Calculated properties

hcp Ru(0001) with one adsorbed Ru atom per cell, 101 Å² surface cell by r2SCAN → average length of the Ru–Ru bonds joining the added atoms to the substrate 2.37 angstrom